Computed values

Calculations on orthorhombic Ru6Ga5Ge (Cmmm) with isotropic Eliashberg theory in r2SCAN yield an isotropic Eliashberg Tc (r2SCAN, SOC-corrected where applicable) of 4.4 K.